Calculated properties

Calculations on cubic CsAlS2 (space group Fd-3m, #227) with DFT-PBEsol yield a Hill shear modulus of 11.70 GPa, an E_VRH of 31.97 GPa, a single-crystal elastic constant C11 of 45.67 GPa, a single-crystal elastic constant C12 of 36.77 GPa and a single-crystal elastic constant C44 of 21.85 GPa. Calculations on L12 Ni3Au with DFT (r2SCAN) yield a V/N of 12 Å^3/atom. With PET-OMAD-S (machine-learned potential), we obtain for tetragonal Cs2InBiCl6 (space group P4/mmm, #123) (+3% shear deformation between [110] and [001]) a strain energy of -0.288 meV per atom and a shear stress of 0.005 GPa. Calculations on orthorhombic Na2FBr (space group Pmmn, #59) with PW91 yield a computed lowest direct band-gap energy E_dir of 3.284 eV.